Within PBEsol+DMFT, Al₂CuTi₃ (P4/mmm, no. 123) is found to have a largest paramagnetic-state d-shell local moment at long times of 0.284 μ_B, a maximum equal-time d-shell moment of 1.686 μ_B and a mass enhancement factor of 1.280.
Al₂MnTe₄ (I-42m, no. 121) ([001]–[110] shear strain: +3.38%) was studied in PBEsol+DMFT, where its largest paramagnetic-state d-shell local moment at long times equals 4.813 μ_B and its maximum equal-time d-shell moment equals 4.833 μ_B.